PBEsol gives Cu$_{3}$Mg$_{2}$O$_{6}$Sb in R$\bar{3}$c ((10$\bar{1}$0)-plane biaxial strain: -2.4%, cell clamped out of plane) a strain energy per atom of 19.38 meV per atom and an average in-plane stress (σ$_{xx}$ + σ$_{yy}$)/2 (tensile > 0) of -10.47 GPa.